Relaxed structures from a DFT study of HBr adsorbed on fluorinated rutile GeO2(110), with 5.6 terminal F and 5.6 bridging F per nm²

They can include metastable forms and reference structures, such as a clean host or a free molecule. Learned potentials proposed many of the starting structures, and made any amorphous part.

A slab (BrF24Ge48HO84), relaxed in r2SCAN+rVV10 with the first 78 atoms held:
158
Lattice="10.6193 0 0 3.3333 10.0826 0 0 0 30" pbc="T T F"
F 0.001 0 5
F 2.326 1.68 5
F 4.652 3.361 5
F 6.977 5.042 5
F 9.302 6.722 5
F 11.627 8.402 5
F 6.473 0.841 5.663
F 8.798 2.521 5.663
F 11.123 4.201 5.662
F 2.83 5.882 5.662
F 5.155 7.562 5.662
F 7.481 9.243 5.663
Ge 0 0.001 6.717
Ge 2.326 1.681 6.717
Ge 4.651 3.361 6.717
Ge 6.977 5.042 6.717
Ge 9.302 6.722 6.717
Ge 11.627 8.403 6.717
O 8.725 0.173 6.83
O 4.22 1.508 6.831
O 11.05 1.853 6.83
O 6.546 3.189 6.831
O 2.756 3.534 6.83
O 8.871 4.869 6.831
O 5.082 5.214 6.83
O 11.197 6.55 6.83
O 7.407 6.895 6.83
O 2.903 8.23 6.83
O 9.733 8.575 6.83
O 5.228 9.91 6.83
Ge 5.31 0.001 6.934
Ge 7.635 1.681 6.933
Ge 9.961 3.361 6.933
Ge 1.667 5.042 6.933
Ge 3.992 6.722 6.933
Ge 6.318 8.403 6.933
O 6.473 0.841 8.081
O 8.798 2.521 8.082
O 11.123 4.201 8.081
O 2.829 5.882 8.081
O 5.155 7.562 8.081
O 7.48 9.243 8.081
O 0.001 0 8.687
O 2.326 1.681 8.687
O 4.651 3.361 8.687
O 6.977 5.042 8.687
O 9.302 6.722 8.687
O 11.628 8.402 8.687
Ge 1.163 0.841 9.883
Ge 3.489 2.521 9.883
Ge 5.814 4.201 9.883
Ge 8.139 5.882 9.883
Ge 10.465 7.562 9.883
Ge 12.79 9.243 9.883
O 8.341 0.704 9.957
Ge 6.473 0.841 10.008
O 4.604 0.977 9.957
O 10.666 2.385 9.957
Ge 8.798 2.521 10.009
O 6.93 2.657 9.957
O 2.373 4.065 9.957
Ge 11.123 4.201 10.009
O 9.255 4.338 9.958
O 4.698 5.745 9.957
Ge 2.83 5.882 10.008
O 11.581 6.018 9.957
O 7.023 7.426 9.957
Ge 5.155 7.562 10.008
O 3.287 7.699 9.958
O 9.349 9.106 9.957
Ge 7.481 9.243 10.008
O 5.612 9.379 9.957
O 0 0.001 11.112
O 2.326 1.681 11.112
O 4.651 3.361 11.112
O 6.976 5.042 11.112
O 9.302 6.722 11.112
O 11.627 8.403 11.112
O 6.473 0.84 11.885
O 8.798 2.521 11.885
O 11.123 4.201 11.885
O 2.83 5.881 11.884
O 5.156 7.562 11.884
O 7.481 9.243 11.884
Ge 0 0 12.989
O 8.751 0.136 13.039
O 4.194 1.544 13.039
Ge 2.326 1.68 12.988
O 11.077 1.817 13.04
O 6.519 3.225 13.039
Ge 4.651 3.361 12.988
O 2.783 3.497 13.04
O 8.845 4.905 13.039
Ge 6.977 5.041 12.988
O 5.108 5.178 13.04
O 11.171 6.585 13.038
Ge 9.302 6.722 12.988
O 7.434 6.858 13.04
O 2.877 8.265 13.037
Ge 11.628 8.402 12.989
O 9.759 8.538 13.04
O 5.202 9.946 13.038
Ge 5.311 0 13.113
Ge 7.636 1.68 13.113
Ge 9.961 3.361 13.113
Ge 1.666 5.041 13.111
Ge 3.992 6.722 13.11
Ge 6.319 8.403 13.111
O 6.473 0.841 14.308
O 8.798 2.521 14.309
O 11.124 4.202 14.308
O 2.83 5.883 14.307
O 5.154 7.563 14.307
O 7.48 9.243 14.308
O 2.327 1.679 14.914
O 4.652 3.36 14.914
O 6.978 5.041 14.914
O 9.304 6.72 14.914
O 11.631 8.401 14.913
O 3.334 10.079 14.913
Ge 1.163 0.84 16.061
Ge 3.489 2.519 16.062
Ge 5.815 4.199 16.06
Ge 8.141 5.881 16.062
Ge 10.466 7.562 16.061
Ge 12.79 9.243 16.068
O 8.368 0.667 16.166
O 4.578 1.013 16.166
O 10.693 2.35 16.162
O 6.904 2.692 16.165
O 2.401 4.029 16.166
O 9.229 4.374 16.166
O 4.725 5.709 16.163
O 11.558 6.053 16.168
O 7.049 7.388 16.165
O 3.261 7.733 16.174
O 9.373 9.07 16.162
O 5.587 9.411 16.168
Ge 6.473 0.839 16.279
Ge 8.799 2.52 16.279
Ge 11.124 4.2 16.278
Ge 2.83 5.879 16.27
Ge 5.157 7.561 16.271
Ge 7.481 9.242 16.278
F 0.007 0.008 17.327
F 2.327 1.681 17.331
F 4.653 3.362 17.332
F 6.975 5.04 17.332
F 9.301 6.721 17.331
F 11.618 8.399 17.327
F 6.472 0.84 17.995
F 8.799 2.521 17.995
F 11.128 4.2 17.995
F 2.842 5.876 17.995
F 5.157 7.547 17.995
F 7.48 9.239 17.994
H 3.375 7.56 19.541
Br 13.27 8.585 20.212

A slab (BrF24Ge48HO84), relaxed in r2SCAN+rVV10 with the first 78 atoms held:
158
Lattice="10.6193 0 0 3.3333 10.0826 0 0 0 30" pbc="T T F"
F 0.001 0 5
F 2.326 1.68 5
F 4.652 3.361 5
F 6.977 5.042 5
F 9.302 6.722 5
F 11.627 8.402 5
F 6.473 0.841 5.663
F 8.798 2.521 5.663
F 11.123 4.201 5.662
F 2.83 5.882 5.662
F 5.155 7.562 5.662
F 7.481 9.243 5.663
Ge 0 0.001 6.717
Ge 2.326 1.681 6.717
Ge 4.651 3.361 6.717
Ge 6.977 5.042 6.717
Ge 9.302 6.722 6.717
Ge 11.627 8.403 6.717
O 8.725 0.173 6.83
O 4.22 1.508 6.831
O 11.05 1.853 6.83
O 6.546 3.189 6.831
O 2.756 3.534 6.83
O 8.871 4.869 6.831
O 5.082 5.214 6.83
O 11.197 6.55 6.83
O 7.407 6.895 6.83
O 2.903 8.23 6.83
O 9.733 8.575 6.83
O 5.228 9.91 6.83
Ge 5.31 0.001 6.934
Ge 7.635 1.681 6.933
Ge 9.961 3.361 6.933
Ge 1.667 5.042 6.933
Ge 3.992 6.722 6.933
Ge 6.318 8.403 6.933
O 6.473 0.841 8.081
O 8.798 2.521 8.082
O 11.123 4.201 8.081
O 2.829 5.882 8.081
O 5.155 7.562 8.081
O 7.48 9.243 8.081
O 0.001 0 8.687
O 2.326 1.681 8.687
O 4.651 3.361 8.687
O 6.977 5.042 8.687
O 9.302 6.722 8.687
O 11.628 8.402 8.687
Ge 1.163 0.841 9.883
Ge 3.489 2.521 9.883
Ge 5.814 4.201 9.883
Ge 8.139 5.882 9.883
Ge 10.465 7.562 9.883
Ge 12.79 9.243 9.883
O 8.341 0.704 9.957
Ge 6.473 0.841 10.008
O 4.604 0.977 9.957
O 10.666 2.385 9.957
Ge 8.798 2.521 10.009
O 6.93 2.657 9.957
O 2.373 4.065 9.957
Ge 11.123 4.201 10.009
O 9.255 4.338 9.958
O 4.698 5.745 9.957
Ge 2.83 5.882 10.008
O 11.581 6.018 9.957
O 7.023 7.426 9.957
Ge 5.155 7.562 10.008
O 3.287 7.699 9.958
O 9.349 9.106 9.957
Ge 7.481 9.243 10.008
O 5.612 9.379 9.957
O 0 0.001 11.112
O 2.326 1.681 11.112
O 4.651 3.361 11.112
O 6.976 5.042 11.112
O 9.302 6.722 11.112
O 11.627 8.403 11.112
O 6.473 0.841 11.885
O 8.798 2.52 11.885
O 11.124 4.2 11.885
O 2.831 5.881 11.884
O 5.156 7.562 11.884
O 7.481 9.243 11.885
Ge 0 0 12.988
O 8.752 0.136 13.04
O 4.194 1.545 13.039
Ge 2.326 1.68 12.988
O 11.077 1.817 13.04
O 6.52 3.225 13.039
Ge 4.652 3.361 12.988
O 2.783 3.497 13.04
O 8.845 4.905 13.038
Ge 6.977 5.041 12.988
O 5.108 5.178 13.04
O 11.171 6.585 13.037
Ge 9.303 6.722 12.989
O 7.434 6.858 13.04
O 2.877 8.266 13.038
Ge 11.627 8.402 12.989
O 9.759 8.539 13.039
O 5.202 9.947 13.039
Ge 5.31 0 13.112
Ge 7.635 1.68 13.113
Ge 9.96 3.361 13.112
Ge 1.667 5.042 13.11
Ge 3.993 6.723 13.111
Ge 6.318 8.402 13.113
O 6.472 0.84 14.308
O 8.798 2.522 14.308
O 11.124 4.202 14.308
O 2.829 5.882 14.307
O 5.154 7.562 14.308
O 7.481 9.243 14.308
O 2.326 1.68 14.914
O 4.652 3.361 14.914
O 6.978 5.04 14.914
O 9.306 6.721 14.913
O 11.628 8.399 14.913
O 3.334 10.081 14.914
Ge 1.164 0.839 16.062
Ge 3.49 2.519 16.06
Ge 5.815 4.2 16.062
Ge 8.14 5.882 16.061
Ge 10.464 7.563 16.068
Ge 12.79 9.242 16.061
O 8.368 0.67 16.162
O 4.579 1.012 16.165
O 10.695 2.348 16.166
O 6.904 2.693 16.166
O 2.399 4.028 16.163
O 9.232 4.372 16.168
O 4.724 5.707 16.166
O 11.556 6.053 16.174
O 7.048 7.39 16.162
O 3.261 7.731 16.169
O 9.375 9.07 16.166
O 5.586 9.415 16.166
Ge 6.474 0.84 16.279
Ge 8.798 2.52 16.278
Ge 11.124 4.199 16.271
Ge 2.832 5.881 16.27
Ge 5.156 7.562 16.278
Ge 7.481 9.241 16.279
F 0.002 0.001 17.331
F 2.327 1.682 17.332
F 4.65 3.36 17.332
F 6.976 5.041 17.331
F 9.293 6.718 17.327
F 11.634 8.411 17.327
F 6.474 0.841 17.995
F 8.802 2.52 17.995
F 11.137 4.196 17.995
F 2.832 5.867 17.995
F 5.155 7.558 17.995
F 7.48 9.242 17.995
H 11.693 5.892 19.541
Br 10.944 6.9 20.211
